First-principles data

[DFT (r2SCAN)] added boron atom in amorphous Ta2N, in one cell, at the most stable site, with nearby atoms Ta 2.30, Ta 2.33, Ta 2.40, Ta 2.42, Ta 2.43, Ta 2.44, Ta 2.56, Ta 2.62 Å away (remark: a most stable site has a host atom moved to another place, and a lower one may have been missed; a learned potential made the glass): B vib. freq. (lowest of 3, fixed host) = 489 cm⁻¹, B vibrational frequency (host atoms fixed, middle of three modes) = 515 cm⁻¹, ν_max of the three B modes (host fixed) = 611 cm⁻¹
[DFT (r2SCAN)] O_i at the SiO2/Al0.25Ga0.75N interface for both polarities of Al0.25Ga0.75N, 2.4 Å into the Al0.25Ga0.75N from interface 2, the N face, (000-1), of Al0.25Ga0.75N against SiO2, bonded to 2 Al + 2 Ga at charge +2, bonded to 2 Al + 1 Ga at charge -2 (remark: one site in one model; a metastable level in HSE06; includes a wider rearrangement of the stack; the defect moves or rebonds away from this site; its depth differs with its charge; the same calculation in HSE06 missed its lab check): energy of the +2/+1 transition level relative to the valence-band edge of Al0.25Ga0.75N = 1.14 eV, energy of the +1/0 transition level relative to the valence-band edge of Al0.25Ga0.75N = 0.91 eV
[RPBE] Ga dangling bond backed by two As atoms and one O atom near the Al2O3 interface with the cation-terminated (001) face of In0.5Ga0.5As, 0.5 Å into the In0.5Ga0.5As from interface 1, the upper cation-terminated (001) face of In0.5Ga0.5As against Al2O3, total charge 0, reaction: Ga• + HF → Ga-F + H (remark: one path at one site in one model; an end point may not be fully relaxed; not checked against measurements): reaction energy from isolated reactants to isolated products = 0.98 eV
[r²SCAN+rVV10] hydroxylated monoclinic HfO2(-111) with 2.3 terminal OH, 2.3 bridging OH and 2.3 H2O per nm², reaction O-H* + ZnEt2 → O-ZnEt* + C2H6 (first ligand exchange), 1.31 nm² cell (remark: other bonds change too): transition-state interatomic distance of the H–C bond made in the reaction = 1.45 Å, transition-state interatomic distance of the Zn–O bond made in the reaction = 2.05 Å, d(O–H) at the TS (bond cleaved) = 1.21 Å, d(Zn–C) at the TS (bond cleaved) = 2.13 Å, lower bound on the imaginary vibrational wavenumber of the transition state = 966 cm⁻¹